## ordered Fe3Sn0.5Si0.5 (P4/mmm, #123), point defect Ge_Sn, sublattice concentration 1/4
DFT (r2SCAN) results
average DOS within approximately ±0.4 eV of the Fermi level: 0.714 states/eV per atom
spin polarisation near the Fermi level: -43.17 %
net spin magnetic moment per cell: 53.46 μB
maximum spin magnetic moment on a single atom: 2.701 μB

## TaGe (P213, #198), (001) facet, thickness t = 7.6 Å
DFT (r2SCAN) results
vacuum work function: 4.22 eV

## PdHfSi (Pnma, #62), point defect Zr_Hf, sublattice concentration 1/16
DFT (r2SCAN) results
substitutional energy: -0.20 eV

## Sc4ZrPd5 (P4/mmm)
MACE-MPA-0 (machine-learned potential) results
volume per atom: 18.3 Å3/atom

## Au7Sb3 (P-1, #2), neutral point defect Vac_Au (site 1 of 4), Au-rich environment, 30 atoms per supercell
DFT (PBEsol) results
defect formation energy: 0.08 eV

## ZnCuBa2 (P63/mmc, #194)
WC results
average DOS within approximately ±0.2 eV of the Fermi level: 0.755 states/eV per atom
Hill shear modulus: 5.82 GPa
VRH-averaged elastic modulus E: 16.09 GPa
c44: 2.03 GPa
polycrystalline shear wave velocity: 1.093 km/s
Debye temperature derived from elastic moduli: 113.0 K

## Cr9Mo4 (R-3m, #166)
hybrid DFT (HSE06) results
volume per atom: 12.6 Å3/atom

## Y3AsS2 (P-3m1, #164), (11-20) facet, thickness t = 7.9 Å
DFT (r2SCAN) results
vacuum work function: 2.98 eV

## InTi2N MAX phase, (10-10) facet, thickness t = 7.9 Å
DFT (LDA) results
average DOS within approximately ±0.2 eV of the Fermi level: 0.960 states/eV per atom

## BaV2P2 (I4/mmm)
DFT (LDA) results
average DOS within approximately ±0.4 eV of the Fermi level: 0.710 states/eV per atom

## Fr5HF4 (I4/m, #87)
DFT (PBEsol) results
lowest optical-branch frequency at the BZ center (negative for an imaginary mode): 37.36 cm^-1

## LuHCl (R-3m, #166), atomically thin sheet, 1L nanosheet
r²SCAN+D3(BJ) results
cleaving energy: 0.26 J m-2

## MnAg2F5 (C2/c, #15)
DFT (LDA) results
computed energy gap between occupied and unoccupied states: 0.646 eV

## GaNiMgSr (R3m, #160), (11-20) facet, thickness t = 4.2 Å
hybrid DFT (HSE06) results
computed energy gap: 0.00 eV

## HfCo2Si2 (I4/mmm, #139), point defect Mg_Co, sublattice concentration 1/10
DFT (PBEsol) results
substitutional energy: 2.52 eV

## Bi2Hg (P-3m1, #164)
r²SCAN+D4 results
average DOS within approximately ±0.2 eV of the Fermi level: 0.273 states/eV per atom

## Co2La3Ge4 (C2/m, #12), (010) facet, thickness t = 8.3 Å
BEEF-vdW results
average DOS within approximately ±0.2 eV of the Fermi level: 0.918 states/eV per atom

## β1-UK2F6
DFT (PBEsol) results
computed largest energy gap near the Fermi level: 3.868 eV
computed energy gap between occupied and unoccupied states: 0.120 eV

## LuSi2NbO8 (I-4, #82), point defect Sb_Si (site 2 of 2), sublattice concentration 1/8
DFT (r2SCAN) results
substitutional energy: 6.69 eV

## HfSeH2 (R-3m), sheet, 2 layers
rVV10 results
ionisation energy: 5.64 eV

## PdCo5 (P-3m1, #164), (10-10) facet, thickness t = 13.1 Å
DFT (r2SCAN) results
average nearest-neighbor distance: 2.433 Å
slab thickness between the outermost nuclei: 12.34 Å
shortest nearest-neighbor distance: 2.377 Å

## VLaOSe2 (C2/m, #12)
DFT (r2SCAN) results
computed energy gap: 0.00 eV

## InSnBi (P3m1), (11-20) surface, 3.4 Å film
DFT (r2SCAN) results
remark: doubtful
average DOS within approximately ±0.2 eV of the Fermi level: 0.486 states/eV per atom

## Ti2HfGeO8 (Pm, #6)
DFT (r2SCAN) results
lattice parameter along the a axis: 5.993 Å
b lattice parameter: 3.782 Å
lattice constant c: 9.031 Å